{"formula": "CdSnGeO4", "sg": "Pmc21", "xc": "PBEsol", "bulk modulus [GPa]": 101}